Simulation summary

optB88-vdW gives HfZrI$_4$Cl$_2$ in C2, monoclinic (biaxial ε$_∥$ = -2%, (001) plane) an elastic strain energy of 3.481 meV/atom and an average of the two in-plane principal stresses (tension taken as positive) of -0.911 GPa.
r2SCAN gives Ag4Zn2SnSiO8 in P1 (-1.6% biaxial strain in the (100) plane) an elastic strain energy of 2.825 meV/atom and an average of the two in-plane principal stresses (tension taken as positive) of -1.829 GPa.
PBEsol gives CoB in I4$_1$/amd, tetragonal (biaxial ε$_∥$ = -1%, (001) plane) an elastic strain energy of 2.353 meV/atom and an average of the two in-plane principal stresses (tension taken as positive) of -5.217 GPa.
EAM (force field) gives Ni$_2$Fe in P2/m, monoclinic ([010]–[001] shear strain: +5.4%) an elastic strain energy of 14.00 meV/atom and a shear component of the stress tensor of 7.688 GPa.
r2SCAN gives TaAs$_2$ in C2/m, monoclinic (+1.5% uniaxial deformation along [010]) an elastic strain energy of 2.501 meV/atom and a uniaxial stress σ (positive in tension) of 2.972 GPa.
PBEsol predicts that MoRh$_3$Al$_2$ in P4/mmm, tetragonal (+1.5% uniaxial deformation along [001]) has an elastic strain energy of 2.355 meV/atom and a uniaxial stress σ (positive in tension) of 3.223 GPa.
r2SCAN gives Mo2S3 in P21/m (+2.25% biaxial strain in the (001) plane, other dimensions held) an elastic strain energy of 11.20 meV/atom and an average of the two in-plane principal stresses (tension taken as positive) of 4.772 GPa.
PBEsol gives In$_2$Al$_4$AsPSb$_4$ in Cm, monoclinic ([001]–[010] shear strain: +1.12%) (remark: doubtful: the k-mesh, or the interpolation on it, may be too coarse) an elastic strain energy of 0.197 meV/atom and a shear component of the stress tensor of 0.225 GPa.
r2SCAN gives Sr$_4$Ag$_3$Sn in Pmm2, orthorhombic ((001) biaxial strain, ε$_∥$ = +3%, ε$_⊥$ = 0) (remark: doubtful) an elastic strain energy of 11.76 meV/atom.
r2SCAN+D3(BJ) gives PdHF$_6$ in C2/m, monoclinic ((001) biaxial strain, ε$_∥$ = +1.5%, ε$_⊥$ = 0) an elastic strain energy of -0.385 meV/atom and an average of the two in-plane principal stresses (tension taken as positive) of 0.635 GPa.
MACE-MPA-0 (machine-learned potential) predicts that Ti3Co5 in Cmmm (+1% uniaxial strain along [001]) has an elastic strain energy of 0.659 meV/atom and a uniaxial stress σ (positive in tension) of 1.716 GPa.
SevenNet-0 (machine-learned potential) predicts that ZrSnSe$_2$S$_2$ in P$\bar{4}$, tetragonal ((110) biaxial strain, ε$_∥$ = +2.4%, ε$_⊥$ = 0) has an elastic strain energy of 2.626 meV/atom and an average of the two in-plane principal stresses (tension taken as positive) of 0.513 GPa.
PBEsol predicts that SrMgSi in Pnma, orthorhombic (-1% uniaxial deformation along [100]) has an elastic strain energy of 0.747 meV/atom and a uniaxial stress σ (positive in tension) of -0.948 GPa.
PET-OMat-S (machine-learned potential) gives Y$_2$CoNi$_3$Si$_4$ in P$\bar{4}$m2, tetragonal (biaxial ε$_∥$ = +0.5%, (100) plane) an elastic strain energy of 0.533 meV/atom and an average of the two in-plane principal stresses (tension taken as positive) of 1.153 GPa.
PET-OMAD-S (machine-learned potential) predicts that Ruddlesden-Popper Ba2SnO4 in I4/mmm (+2% uniaxial strain along [110], other dimensions held) has an elastic strain energy of 3.456 meV/atom and a uniaxial stress σ (positive in tension) of 3.304 GPa.
PET-OMAD-S+D3(BJ) (machine-learned potential) gives C$_{16}$H$_{10}$HgN$_4$S$_4$ in C2, monoclinic (biaxial ε$_∥$ = -2.4%, (001) plane) an elastic strain energy of 1.151 meV/atom and an average of the two in-plane principal stresses (tension taken as positive) of -0.737 GPa.
PBEsol gives Cu$_3$Pd$_3$In$_2$SnSb in Pm, monoclinic ((001) biaxial strain, ε$_∥$ = +1.5%, ε$_⊥$ = 0) (remark: doubtful) an elastic strain energy of 5.968 meV/atom.
r2SCAN gives CdSnO$_3$ in R$\bar{3}$c, rhombohedral (biaxial ε$_∥$ = +2%, (0001) plane) (remark: doubtful: two programs disagree under PBEsol) an elastic strain energy of 10.80 meV/atom.
PET-OMAD-S (machine-learned potential) gives Sc$_3$S$_2$ in R$\bar{3}$m, rhombohedral (biaxial ε$_∥$ = -3%, (10$\bar{1}$0) plane) an elastic strain energy of 16.33 meV/atom and an average of the two in-plane principal stresses (tension taken as positive) of -4.779 GPa.
MACE-MPA-0 (machine-learned potential) predicts that BeCu$_4$S$_5$ in R3m, rhombohedral (biaxial ε$_∥$ = -0.5%, (11$\bar{2}$0) plane) has an elastic strain energy of 0.336 meV/atom and an average of the two in-plane principal stresses (tension taken as positive) of -0.625 GPa.
rev-vdW-DF2 gives Ge2Sb2Se5 in P-3m1 (+1% uniaxial strain along [1-100]) an elastic strain energy of 0.482 meV/atom and a uniaxial stress σ (positive in tension) of 0.609 GPa.
GFN1-xTB (tight binding) gives anatase TiO$_2$ ([001]–[110] shear strain: +2.25%) an elastic strain energy of 0.618 meV/atom and a shear component of the stress tensor of 0.929 GPa.
PET-OMat-S (machine-learned potential) predicts that LaOs4As12 in Im-3 (-0.8% uniaxial strain along [111]) has an elastic strain energy of 0.710 meV/atom and a uniaxial stress σ (positive in tension) of -1.525 GPa.
r2SCAN+D3(BJ) predicts that C$_2$N$_2$S in Pbca, orthorhombic (biaxial ε$_∥$ = +1%, (100) plane) has an elastic strain energy of 0.220 meV/atom and an average of the two in-plane principal stresses (tension taken as positive) of 0.215 GPa.